crystal; symmetry; case; theory; remark; highest-frequency Γ mode without LO–TO splitting [cm⁻¹]
CrNbO4; Cmcm; -; PET-OMat-S+D3(BJ) (machine-learned potential); "not the ground state; without LO-TO splitting"; 892
CuAu-I Ga₀.₅Al₀.₅As; -; (001) biaxial strain, ε = +2%; DFT (PBE); without LO-TO splitting; 347
HgSeTe₂Zn₂; P3m1; -; DFT (PBE); without LO-TO splitting; 201
Bi₄CdGa₄Ni; C222; -; PET-OMat-S (machine-learned potential); without LO-TO splitting; 178